SiH$_{3}$(NiPr$_{2}$) on α-cristobalite SiO$_{2}$ (101) with 4.9 CH$_{3}$ groups bonded to Si per square nanometre, non-dissociative adsorption, θ = 0.61 nm⁻² by r²SCAN+rVV10 -> net atoms-in-molecules (Bader) charge on the adsorbate 0.01 e, E$_{vac}$(after adsorption) − E$_{vac}$(before adsorption) -0.17 eV
CH2C(O)CHC(C)O adsorbed on Ru(10-11) by rev-vdW-DF2 -> net QTAIM charge on the adsorbate -1.63 e, ΔWF on adsorption, 0.93 nm² per adsorbate -0.40 eV, top harmonic vibrational frequency of the adsorbed species 3095 cm-1
CH$_{3}$C(O)CHC(CH$_{2}$)O(ads) on Mo(111) by rev-vdW-DF2 -> net QTAIM charge on the adsorbate -1.63 e, ΔWF on adsorption, 1.2 nm² per adsorbate -0.40 eV, top harmonic vibrational frequency of the adsorbed species 3086 cm-1
Ti(NH)Cl$_{4}$ on N/Ti-terminated TiN(100) by rev-vdW-DF2 -> net QTAIM charge on the adsorbate -1.41 e, ΔWF on adsorption, 1.07 nm² per adsorbate 2.11 eV, top harmonic vibrational frequency of the adsorbed species 3411 cm-1
cyclo[C(C)CCHCHCH] surface species on rhodium (111) by rev-vdW-DF2 -> net QTAIM charge on the adsorbate -0.55 e, ΔWF on adsorption, 1.01 nm² per adsorbate -0.51 eV, top harmonic vibrational frequency of the adsorbed species 3133 cm-1
Ir(cyclo[C(CH2)CHCHCHCH])(chd) adsorbed on Ir(211), chd: 1,3-cyclohexadiene by rev-vdW-DF2 (remark: a pose with a barely broken bond is lower; some starts fell apart, so it may be short-lived) -> net QTAIM charge on the adsorbate -0.28 e, ΔWF on adsorption, 1.82 nm² per adsorbate -1.03 eV, top harmonic vibrational frequency of the adsorbed species 3095 cm-1
WOCl$_{4}$ adsorbed on the clean, buckled-dimer Si(100)-p(2×2) surface, non-dissociative adsorption, θ = 0.85 nm⁻² by r²SCAN+rVV10 (remark: the program warned about an electronic state; not fully relaxed; at best metastable, as a reacted form is lower in r2SCAN+rVV10) -> net atoms-in-molecules (Bader) charge on the adsorbate -1.63 e, E$_{vac}$(after adsorption) − E$_{vac}$(before adsorption) -0.09 eV, absolute Hirshfeld spin moment of the adsorbate 1.86 Bohr magnetons
Ta(CO)$_{4}$_ad on N-term. ε-TaN(10$\bar{1}$1) by rev-vdW-DF2 -> net QTAIM charge on the adsorbate -1.35 e, ΔWF on adsorption, 1.12 nm² per adsorbate 0.66 eV, top harmonic vibrational frequency of the adsorbed species 2010 cm-1